First-principles data

amorphous InGaZnO$_4$ with a low mass density of 4.75 g cm⁻³, O atom (bonded to 3 In and 1 Ga; to 2 In and 1 Ga without the defect; 2.78 Å from the defect) at interstitial H (charge -1; as H on metal; nearest metals Ga at 1.6 Å, In at 2.6 Å, Zn at 2.7 Å, In at 3.4 Å and Ga at 3.6 Å) / DFT (r2SCAN) (remark: such values missed their lab check; a learned potential made the glass; usually not the lowest form at this charge) / ¹⁷O quadrupolar coupling constant C_Q -2.27 MHz / electric-field-gradient (EFG) asymmetry η 0.42
gas-phase ion-pair formation e⁻ + BH2(tBu) → BH(tBu)⁺ (rearranged) + H⁻ + e⁻ / ωB97M-V//ωB97X-D3(BJ) (remark: not checked against measurements) / 0 K thermochemical threshold energy 9.41 eV